First-principles data

Task: estimate the HSE result for spinel nickel orthogermanate (P = 4 GPa).
Answer: calculated bandgap energy 3.9 eV

Task: estimate the SevenNet-l3i5 (machine-learned potential) result for Ca$_2$IrPtN$_2$ (space group Pmmm).
Answer: ΔH$_f$ -0.6 eV per atom